KCuAl2SeS3 in No. 40 by hybrid DFT (HSE06) => calculated direct gap Eg^dir 3.00 eV